Calculated properties

We ran DFT (PBEsol) on Si diffusion along the coincidence-site-lattice interface between W(110) and N-terminated TiN(111) (14:13 surface unit cells, twist angle 0.8°, in-plane strain in TiN of 0.8% and -2.2%) (remark: the same calculation in r2SCAN missed its lab check; an idealized interface) and found that its substitutional silicon energy relative to the most stable silicon state there is 0.00 eV and its relative energy of the substitutional Si–vacancy pair on W sites, referenced to the most stable Si state there is 1.05 eV.
When Si diffusion along the Σ7 (321)[-111] symmetric tilt grain boundary in bcc Mo is calculated with r2SCAN meta-GGA (remark: this method missed its lab check), the substitutional silicon energy relative to the most stable silicon state there is 0.00 eV, the relative energy of the substitutional Si–vacancy pair on Mo sites, referenced to the most stable Si state there is 1.28 eV and the interstitial or interstitialcy Si defect energy, with the most stable Si state there as zero is 0.86 eV.